r2SCAN predicts that MgLaIr2Ge2 (space group P-3m1) has a formation energy of -0.70 eV/atom.
mBEEF gives CoMg₃In (space group P4/mmm, No. 123) a formation energy of 0.19 eV/atom.
r2SCAN+D3(BJ) predicts that W₂VSe₆ (space group Cm, No. 8) has a formation energy of -0.66 eV/atom.
WC predicts that Pb₃SSeTe (space group P2₁/m, No. 11) (remark: doubtful: it includes the strain energy of another functional's geometry) has a formation energy of -0.44 eV/atom.
LDA predicts that spinel ZnGa2O4 (space group Fd-3m) (remark: doubtful: it includes the strain energy of another functional's geometry) has a formation energy of -2.12 eV/atom.
r2SCAN+SOC gives LaAuZnAs2 (space group P3m1) (remark: doubtful: it includes the strain energy of another functional's geometry) a formation energy of -0.82 eV/atom.
r2SCAN gives RuB (space group I4₁md, No. 109) a formation energy of -0.27 eV/atom.
r2SCAN predicts that Sc₆IrTeSe (space group P6̄2c, No. 190) has a formation energy of -0.98 eV/atom.
PET-OMAD-S (machine-learned potential) predicts that KRbCd₂Ir₂Cl₁₂ (space group C2, No. 5) has a formation energy of -1.07 eV/atom.
MS0 predicts that a freestanding sheet of Re₂SSe₃ (space group P1̄, No. 2) (layer count 1) (remark: doubtful: it includes the strain energy of another functional's geometry) has a formation energy of -0.38 eV/atom.
LDA gives Co3PdNi4 (space group R3m) (remark: doubtful: it includes the strain energy of another functional's geometry) a formation energy of 0.09 eV/atom.
HSE06 gives Hf₂W₂C₃Si (space group P6₃/mmc, No. 194) a formation energy of -0.32 eV/atom.
PET-OMAD-S (machine-learned potential) predicts that Cu₇PtAu (space group Imm2, No. 44) has a formation energy of -0.06 eV/atom.
vdW-DF-C09 gives SnPtTa₄Te₁₂ (space group P1̄, No. 2) (remark: doubtful: it includes the strain energy of another functional's geometry) a formation energy of -0.25 eV/atom.
PBEsol predicts that Mg₂Ru₂P (space group P4/mbm, No. 127) has a formation energy of -0.41 eV/atom.
vdW-DF3-opt2 predicts that ZnAl₄As₄Se (space group R3m, No. 160) (remark: doubtful: it includes the strain energy of another functional's geometry) has a formation energy of -0.53 eV/atom.
GAM predicts that MoIrAl (space group Imma, No. 74) has a formation energy of -0.29 eV/atom.
r2SCAN+D3(BJ) gives a freestanding sheet of NbSn₂S₆ (space group R3̄, No. 148) (layer count 1) a formation energy of -0.68 eV/atom.
PET-MAD-S 1.6 (machine-learned potential) gives Ba₃Ge₄ (space group Immm, No. 71) a formation energy of -0.67 eV/atom.
PBEsol gives RuAsTe (space group P2₁/c, No. 14) a formation energy of -0.44 eV/atom.
vdW-DF2 predicts that MnGa₃ (space group P4₂/mnm, No. 136) (remark: doubtful: it includes the strain energy of another functional's geometry) has a formation energy of 0.10 eV/atom.
r2SCAN predicts that La₃LuTe₂SeS (space group Pm, No. 6) has a formation energy of -1.97 eV/atom.
r2SCAN+rVV10 gives TaGaOBr3Cl (space group P1) (remark: doubtful: it includes the strain energy of another functional's geometry) a formation energy of -1.56 eV/atom.
rVV10 predicts that a freestanding sheet of ZrTi₂Sn₂Se₁₀ (space group C2/m, No. 12) (layer count 1) has a formation energy of -0.68 eV/atom.
HSE06 gives Mg₂TaPt₃ (space group P4/mmm, No. 123) (remark: doubtful: it includes the strain energy of another functional's geometry) a formation energy of -0.89 eV/atom.
SevenNet-l3i5 (machine-learned potential) predicts that Ir₃Ni₇ (space group C2/m, No. 12) has a formation energy of 0.03 eV/atom.
MACE-MPA-0 (machine-learned potential) gives HfPdCu (space group P4/mmm) a formation energy of -0.53 eV/atom.
LDA predicts that LaSO (space group Cmce, No. 64) (remark: doubtful: it includes the strain energy of another functional's geometry) has a formation energy of -2.90 eV/atom.
r2SCAN+SOC gives TiW₃ (space group Fm3̄m, No. 225) (remark: doubtful: it includes the strain energy of another functional's geometry) a formation energy of -0.04 eV/atom.
PET-OMat-S+D3(BJ) (machine-learned potential) predicts that BiSbSTeSe (space group Cm, No. 8) has a formation energy of -0.28 eV/atom.
SevenNet-l3i5 (machine-learned potential) predicts that Ru₅Pt₄ (space group I4/mmm, No. 139) has a formation energy of 0.01 eV/atom.
MACE-MPA-0 (machine-learned potential) predicts that Ta5VCrGa (space group Pmm2) has a formation energy of -0.02 eV/atom.